Computed values

Ba5Ga5Pb (space group P-6m2, #187) was studied in r²SCAN, where its electrons per atom (filled shells, Pb 6s) equals 1.8, its band centre from the Fermi level (filled shells, Pb 6s) equals -7.75 eV, its electrons per atom (filled shells, Pb 6p) equals 4.3 and its band centre from the Fermi level (filled shells, Pb 6p) equals -0.93 eV.
Within r²SCAN, Rb4PbO3 (space group Pbca, #61) is found to have an electrons per atom (filled shells, Rb 4p) of 5.9, a band centre from the valence band top (filled shells, Rb 4p) of -10.98 eV, an electrons per atom (filled shells, Pb 6s) of 1.5, a band centre from the valence band top (filled shells, Pb 6s) of -6.53 eV, an electrons per atom (filled shells, Pb 6p) of 1.5 and a band centre from the valence band top (filled shells, Pb 6p) of -1.86 eV.
Within r²SCAN, Sc2Ni9Sn (space group P4/mmm) is found to have an electrons per atom (filled shells, Sn 5p) of 3.0 and a band centre from the Fermi level (filled shells, Sn 5p) of -4.60 eV.
Ba2Zr6BBr17 (space group I4/m) was studied in r²SCAN+rVV10, where its electrons per atom (filled shells, Ba 5p) equals 6.0, its band centre from the valence band top (filled shells, Ba 5p) equals -13.84 eV, its electrons per atom (filled shells, Zr 4d) equals 2.9, its electrons per atom (filled shells, B 2p) equals 2.6, its band centre from the valence band top (filled shells, B 2p) equals -1.94 eV and its electrons per atom (filled shells, Br 4p) equals 5.4.
Within r²SCAN+U, LuMnF5 (space group C2/c, #15) is found to have an electrons per atom (filled shells, F 2p) of 5.6 and a band centre from the valence band top (filled shells, F 2p) of -4.16 eV.
Within r²SCAN+rVV10, Ag2HgSnSe3S (space group Cm, #8) is found to have an electrons per atom (filled shells, Ag 4d) of 9.8, a band centre from the valence band top (filled shells, Ag 4d) of -3.38 eV, an electrons per atom (filled shells, Hg 5d) of 10, a band centre from the valence band top (filled shells, Hg 5d) of -6.85 eV, an electrons per atom (filled shells, Sn 5s) of 1.3 and a band centre from the valence band top (filled shells, Sn 5s) of -8.54 eV.
Within r²SCAN+rVV10, Rb4HgAs2 (space group R-3m, #166) is found to have an electrons per atom (filled shells, As 4p) of 4.6 and a band centre from the valence band top (filled shells, As 4p) of -0.81 eV.
InHfSbO6 (space group P-31c, #163) was studied in r²SCAN, where its electrons per atom (filled shells, In 5s) equals 0.5, its band centre from the valence band top (filled shells, In 5s) equals -4.96 eV, its electrons per atom (filled shells, In 5p) equals 0.7, its band centre from the valence band top (filled shells, In 5p) equals -3.30 eV, its electrons per atom (filled shells, Hf 5d) equals 1.6 and its band centre from the valence band top (filled shells, Hf 5d) equals -3.01 eV.
Within r²SCAN, Sc6Ni7Zn16 (space group Fm-3m, #225) is found to have an electrons per atom (filled shells, Sc 3d) of 2.1, a band centre from the Fermi level (filled shells, Sc 3d) of -1.75 eV, an electrons per atom (filled shells, Ni 3d) of 9.0, a band centre from the Fermi level (filled shells, Ni 3d) of -1.78 eV, an electrons per atom (filled shells, Zn 3d) of 10 and a band centre from the Fermi level (filled shells, Zn 3d) of -7.42 eV.
Within r²SCAN+rVV10, CrMoS4 (space group P-6m2, #187) is found to have an electrons per atom (filled shells, Cr 3d) of 5.0, a band centre from the Fermi level (filled shells, Cr 3d) of -2.88 eV, an electrons per atom (filled shells, Mo 4d) of 5.1, a band centre from the Fermi level (filled shells, Mo 4d) of -3.44 eV, an electrons per atom (filled shells, S 3p) of 4.3 and a band centre from the Fermi level (filled shells, S 3p) of -3.63 eV.
YGa4Al (space group Pmma, #51) was studied in r²SCAN, where its electrons per atom (filled shells, Y 4d) equals 2.4, its band centre from the Fermi level (filled shells, Y 4d) equals -2.61 eV, its electrons per atom (filled shells, Ga 4s) equals 1.1, its band centre from the Fermi level (filled shells, Ga 4s) equals -5.90 eV, its electrons per atom (filled shells, Ga 4p) equals 1.9 and its band centre from the Fermi level (filled shells, Ga 4p) equals -3.56 eV.
Within r²SCAN, ZnCrPa2O8 (space group C2/m, #12) is found to have an electrons per atom (filled shells, Zn 3d) of 9.9, a band centre from the valence band top (filled shells, Zn 3d) of -5.36 eV, an electrons per atom (filled shells, Cr 3d) of 3.9, a band centre from the valence band top (filled shells, Cr 3d) of -2.82 eV, an electrons per atom (filled shells, Pa 6d) of 1.6 and a band centre from the valence band top (filled shells, Pa 6d) of -3.87 eV.
Within r²SCAN, lutetium oxysulfate (space group C2/c, #15) is found to have an electrons per atom (filled shells, Lu 5d) of 1.2, a band centre from the valence band top (filled shells, Lu 5d) of -2.77 eV, an electrons per atom (filled shells, Lu 4f) of 14, a band centre from the valence band top (filled shells, Lu 4f) of -1.94 eV, an electrons per atom (filled shells, S 3p) of 1.2 and a band centre from the valence band top (filled shells, S 3p) of -7.26 eV.
Within r²SCAN+rVV10, SrErCuTe3 (space group Cmcm, #63) is found to have an electrons per atom (filled shells, Er 5d) of 2.0, an electrons per atom (filled shells, Cu 3d) of 9.8, a band centre from the valence band top (filled shells, Cu 3d) of -2.31 eV, an electrons per atom (filled shells, Te 5s) of 1.8, a band centre from the valence band top (filled shells, Te 5s) of -11.18 eV and an electrons per atom (filled shells, Te 5p) of 4.9.
Within r²SCAN, Sc3Ag2Ga3 (space group Cmcm, #63) is found to have an electrons per atom (filled shells, Sc 3d) of 1.8, a band centre from the Fermi level (filled shells, Sc 3d) of -1.65 eV, an electrons per atom (filled shells, Ag 4d) of 9.7, a band centre from the Fermi level (filled shells, Ag 4d) of -5.53 eV, an electrons per atom (filled shells, Ga 4s) of 1.2 and a band centre from the Fermi level (filled shells, Ga 4s) of -6.63 eV.
Within r²SCAN+rVV10, Rb2LiCaBr5 (space group Cmc21) is found to have an electrons per atom (filled shells, Rb 4p) of 6.0, a band centre from the valence band top (filled shells, Rb 4p) of -8.87 eV, an electrons per atom (filled shells, Br 4p) of 5.8 and a band centre from the valence band top (filled shells, Br 4p) of -1.06 eV.
Within r²SCAN+U, HgMn(SeO4)2 (space group C2/m, #12) is found to have an electrons per atom (filled shells, O 2p) of 4.9 and a band centre from the valence band top (filled shells, O 2p) of -3.73 eV.
Within r²SCAN, La4Rh12B3As (space group Im-3m, #229) is found to have an electrons per atom (filled shells, La 5d) of 2.0, a band centre from the Fermi level (filled shells, La 5d) of -2.59 eV, an electrons per atom (filled shells, La 4f) of 0.2, a band centre from the Fermi level (filled shells, La 4f) of -1.87 eV, an electrons per atom (filled shells, Rh 4d) of 8.3 and a band centre from the Fermi level (filled shells, Rh 4d) of -2.27 eV.
Within r²SCAN+rVV10, C22H20CdN6O10 (space group P-1, #2) is found to have an electrons per atom (filled shells, N 2p) of 3.6, a band centre from the valence band top (filled shells, N 2p) of -4.93 eV, an electrons per atom (filled shells, H 1s) of 0.6 and a band centre from the valence band top (filled shells, H 1s) of -6.69 eV.
Within r²SCAN, ordered Ba0.25Sr0.25Ca0.5 (space group F-43m, #216) is found to have an electrons per atom (filled shells, Ba 5p) of 6.0 and a band centre from the Fermi level (filled shells, Ba 5p) of -14.51 eV.
SrCo4As12 (space group Im-3, #204) was studied in r²SCAN, where its electrons per atom (filled shells, Co 3d) equals 7.9, its band centre from the Fermi level (filled shells, Co 3d) equals -2.57 eV, its electrons per atom (filled shells, As 4s) equals 1.7, its band centre from the Fermi level (filled shells, As 4s) equals -11.76 eV, its electrons per atom (filled shells, As 4p) equals 3.4 and its band centre from the Fermi level (filled shells, As 4p) equals -4.38 eV.
Within r²SCAN+rVV10, CsTeS2 (space group P2/c, #13) is found to have an electrons per atom (filled shells, Cs 5p) of 6.0, a band centre from the valence band top (filled shells, Cs 5p) of -8.66 eV, an electrons per atom (filled shells, Te 5s) of 1.8, a band centre from the valence band top (filled shells, Te 5s) of -11.97 eV, an electrons per atom (filled shells, Te 5p) of 3.5 and an electrons per atom (filled shells, S 3p) of 4.7.
Ta4Co3 (space group P6/mmm, #191) was studied in r²SCAN, where its electrons per atom (filled shells, Ta 5d) equals 4.1, its band centre from the Fermi level (filled shells, Ta 5d) equals -2.43 eV, its electrons per atom (filled shells, Co 3d) equals 7.7 and its band centre from the Fermi level (filled shells, Co 3d) equals -2.43 eV.
Within r²SCAN, potassium aurate (space group Cmcm, #63) is found to have an electrons per atom (filled shells, K 3p) of 6.0, a band centre from the valence band top (filled shells, K 3p) of -12.53 eV, an electrons per atom (filled shells, Au 5d) of 8.7, a band centre from the valence band top (filled shells, Au 5d) of -4.12 eV, an electrons per atom (filled shells, O 2p) of 5.0 and a band centre from the valence band top (filled shells, O 2p) of -2.89 eV.
Ba6BiP2I3 (space group C2/m, #12) was studied in r²SCAN+rVV10, where its electrons per atom (filled shells, Ba 5p) equals 6.0, its band centre from the valence band top (filled shells, Ba 5p) equals -13.48 eV, its electrons per atom (filled shells, Bi 6s) equals 1.8, its band centre from the valence band top (filled shells, Bi 6s) equals -9.16 eV, its electrons per atom (filled shells, Bi 6p) equals 5.0 and its band centre from the valence band top (filled shells, Bi 6p) equals -0.65 eV.
Ba8PdAu2In (space group P2/m, #10) was studied in r²SCAN, where its electrons per atom (filled shells, In 5s) equals 1.8, its band centre from the Fermi level (filled shells, In 5s) equals -5.08 eV, its electrons per atom (filled shells, In 5p) equals 3.3 and its band centre from the Fermi level (filled shells, In 5p) equals -0.85 eV.
Tl3YSb2S6 (space group C2/m, #12) was studied in r²SCAN+rVV10, where its electrons per atom (filled shells, Tl 6s) equals 1.9, its band centre from the valence band top (filled shells, Tl 6s) equals -4.49 eV, its electrons per atom (filled shells, Tl 6p) equals 1.0, its electrons per atom (filled shells, Y 4d) equals 1.8, its electrons per atom (filled shells, Sb 5s) equals 1.9 and its band centre from the valence band top (filled shells, Sb 5s) equals -7.81 eV.
Within r²SCAN, FeNi12In3 (space group P4/mmm, #123) is found to have an electrons per atom (filled shells, In 5p) of 2.5 and a band centre from the Fermi level (filled shells, In 5p) of -4.09 eV.
Sr(BF4)Br (space group Pmn21, #31) was studied in r²SCAN, where its electrons per atom (filled shells, B 2p) equals 0.8, its band centre from the valence band top (filled shells, B 2p) equals -7.89 eV, its electrons per atom (filled shells, Br 4p) equals 5.7, its band centre from the valence band top (filled shells, Br 4p) equals -1.45 eV, its electrons per atom (filled shells, F 2p) equals 5.6 and its band centre from the valence band top (filled shells, F 2p) equals -5.63 eV.
CrVO3 (space group P1, #1) was studied in r²SCAN+U, where its electrons per atom (filled shells, Cr 3d) equals 4.1, its band centre from the valence band top (filled shells, Cr 3d) equals -3.18 eV, its electrons per atom (filled shells, V 3d) equals 3.1, its band centre from the valence band top (filled shells, V 3d) equals -2.49 eV, its electrons per atom (filled shells, O 2p) equals 5.0 and its band centre from the valence band top (filled shells, O 2p) equals -4.65 eV.
Within r²SCAN, Pd5In2Sn (space group I4/mmm) is found to have an electrons per atom (filled shells, Sn 5s) of 1.3, a band centre from the Fermi level (filled shells, Sn 5s) of -8.06 eV, an electrons per atom (filled shells, Sn 5p) of 2.6 and a band centre from the Fermi level (filled shells, Sn 5p) of -3.86 eV.
Hf5P2Te4 (space group R-3m, #166) was studied in r²SCAN+rVV10, where its electrons per atom (filled shells, Hf 5d) equals 3.2, its band centre from the Fermi level (filled shells, Hf 5d) equals -3.25 eV, its electrons per atom (filled shells, P 3p) equals 3.7, its band centre from the Fermi level (filled shells, P 3p) equals -4.62 eV, its electrons per atom (filled shells, Te 5s) equals 1.7 and its band centre from the Fermi level (filled shells, Te 5s) equals -11.96 eV.